Computed values

transition-state theory on rev-vdW-DF2//r²SCAN+rVV10 gives the reaction [C6H6N]* + HfI4 → I* + [C6H6N]HfI3 at a full inhibitor layer of aniline (bound by aniline + OH* → C6H6N* + H2O; 4.2 per nm²), less one molecule per cell, on amorphous HfO2 with 6.7 OH per nm² (1.19 nm² cell, gas at 10 Pa) (remark: not checked against measurements; from a constrained structure, not a true saddle; in the adsorbed product the ligand only bridges to the surface; one patch of a glass that a learned potential made; the constraint may raise the top; with estimated vibrations) a log10 of the net rate per site in s⁻¹ at 150 °C, ignoring competing reactions of -6.8, a log10 of the net rate per site in s⁻¹ at 250 °C, ignoring competing reactions of -5.9 and a log10 of the net rate per site in s⁻¹ at 350 °C, ignoring competing reactions of -5.2.
r²SCAN+rVV10 with HSE06 band edges gives a Fᵢ center in cristobalite-like germanium diselenide (I-42d) (remark: a lower state may be missing) a max. stable charge state q of 1 e and a lowest stable net charge of -1 e.